Computed values

Q: What does rev-vdW-DF2 give for solid In2(C7H17N2O)2(Me)4 (C7H17N2O has SMILES CN(C)CC([O-])CN(C)C) (molecular crystal, space group P-1, 1 formula unit per primitive cell, an ordered model of a disordered crystal)?
A: The average In-O bond distance is 2.231 angstrom, the average In-C bond distance is 2.172 angstrom, the nearest H–H distance between neighbouring molecules is 2.16 angstrom, the intermolecular d_min(C···H) is 2.84 angstrom, the nearest C–C distance between neighbouring molecules is 3.65 angstrom and the intermolecular d_min(In···C) is 3.96 angstrom.

Q: What does rev-vdW-DF2 give for solid In(C7H14NOS)3 (C7H14NOS has SMILES CC(C)N(C(=O)[S-])C(C)C) (molecular crystal, space group P-1, 2 formula units per primitive cell)?
A: The average In-O bond distance is 2.339 angstrom, the average In-S bond distance is 2.535 angstrom, the intermolecular d_min(S···H) is 2.83 angstrom, the intermolecular d_min(O···H) is 2.45 angstrom, the nearest H–H distance between neighbouring molecules is 2.18 angstrom and the intermolecular d_min(In···C) is 4.21 angstrom.

Task: estimate the DFT-r2SCAN result for amorphous In-Si-O (In:Si = 14:1) (remark: a learned potential made the glass; not checked against measurements).
Answer: average In–O bond distance 2.189 angstrom, average Si–O bond distance 1.643 angstrom, mean In coordination number 5.62, mean Si coordination number 4.08 and mean O coordination number 3.60

Q: What does DFT-r2SCAN give for amorphous In-Ga-O (In:Ga = 1:5) (remark: a learned potential made the glass)?
A: The average In–O bond distance is 2.179 angstrom, the average Ga–O bond distance is 1.903 angstrom, the mean In coordination number is 5.55, the mean Ga coordination number is 4.48 and the mean O coordination number is 3.11.

Task: estimate the DFT-r2SCAN result for amorphous In-Sb-O (In:Sb = 5:1) (remark: a learned potential made the glass; not checked against measurements).
Answer: average In–O bond distance 2.189 angstrom, average Sb–O bond distance 1.996 angstrom, mean In coordination number 5.57, mean Sb coordination number 5.92 and mean O coordination number 3.38

Q: What does DFT-r2SCAN give for amorphous In-Sn-O (In:Sn = 9:1) (remark: a learned potential made the glass; not checked against measurements)?
A: The average In–O bond distance is 2.195 angstrom, the average Sn–O bond distance is 2.083 angstrom, the mean In coordination number is 5.67, the mean Sn coordination number is 5.86 and the mean O coordination number is 3.67.

Q: What does DFT-r2SCAN give for amorphous In-Ga-Zn oxide (In:Ga:Zn = 4:2:3) (remark: a learned potential made the glass)?
A: The average In–O bond distance is 2.174 angstrom, the average Ga–O bond distance is 1.888 angstrom, the average Zn–O bond distance is 2.007 angstrom, the mean In coordination number is 5.42, the mean Ga coordination number is 4.31 and the mean Zn coordination number is 4.18.

Q: What does DFT-r2SCAN give for amorphous In-Ga-Sn-Zn oxide (In:Ga:Sn:Zn = 2:1:1:2) (remark: a learned potential made the glass; not checked against measurements)?
A: The average In–O bond distance is 2.197 angstrom, the average Ga–O bond distance is 1.900 angstrom, the average Sn–O bond distance is 2.083 angstrom, the average Zn–O bond distance is 2.045 angstrom, the mean In coordination number is 5.68 and the mean Ga coordination number is 4.45.

Task: estimate the DFT-r2SCAN result for amorphous InGaZnO4 of low density (4.75 g/cm³) (remark: a learned potential made the glass).
Answer: average In–O bond distance 2.150 angstrom, average Ga–O bond distance 1.864 angstrom, average Zn–O bond distance 1.982 angstrom, mean In coordination number 5.05, mean Ga coordination number 4.10 and mean Zn coordination number 3.92

Task: estimate the DFT-r2SCAN result for amorphous In-Ga-Zn oxide (In:Ga:Zn = 2:1:2) (remark: a learned potential made the glass).
Answer: average In–O bond distance 2.177 angstrom, average Ga–O bond distance 1.895 angstrom, average Zn–O bond distance 2.011 angstrom, mean In coordination number 5.41, mean Ga coordination number 4.38 and mean Zn coordination number 4.22

Q: What does rev-vdW-DF2 give for solid In(C9H11F6N2O)(Me)2 (C9H11F6N2O has SMILES CN(C)CCN=C(C=C([O-])C(F)(F)F)C(F)(F)F) (molecular crystal, space group P21/c, 4 formula units per primitive cell, an ordered model of a disordered crystal)?
A: The average In-O bond distance is 2.323 angstrom, the average In-N bond distance is 2.404 angstrom, the average In-C bond distance is 2.171 angstrom, the intermolecular d_min(O···H) is 2.45 angstrom, the intermolecular d_min(F···H) is 2.43 angstrom and the intermolecular d_min(F···C) is 3.04 angstrom.